Computed values

spin-polarised G0W0@r2SCAN run on Zn2Fe3RhO8 (R-3m), start: r²SCAN finished: E(lowest empty d) − E_CBM (G0W0, r2SCAN starting point) = 0.00 eV